Crystal, Space group, Method, Result
spinel Sc₂ZnS₄, -, r²SCAN, ε_∞ 6.79; lowest zone-centre optical mode frequency 101 cm⁻¹; highest zone-centre vibrational frequency including the LO shift 400 cm⁻¹
takedaite (Ca₃B₂O₆), -, r²SCAN, ε_∞ 3.01; lowest zone-centre optical mode frequency 78 cm⁻¹; highest zone-centre vibrational frequency including the LO shift 1370 cm⁻¹
CoMg₂O₄, "P4₁22, no. 91", "HSE06, on the structure from r2SCAN+U", ε_∞ 4.54